DFT results

According to DFT-PBEsol, MnIr5 (space group Cmmm) has a lowest zone-center optical phonon frequency (negative if imaginary) of 123.1 cm-1.